Calculated properties

compound; system; method; remark; NQCC C_Q for ¹⁷O [MHz]; electric field gradient asymmetry parameter
melt-quenched amorphous InGaZnO4 (quench rate 270 K/ps); "O atom (bonded to 1 In and 2 Ga; 3.10 Å from the defect) at an O vacancy (charge 0; the missing O was bonded to 3 In and 1 Ga; nearest metals In at 1.5 Å, In at 2.1 Å, In at 2.4 Å, Ga at 2.8 Å and In at 3.7 Å)"; r2SCAN meta-GGA; "such values missed their lab check; a learned potential made the glass"; 5.28; 0.56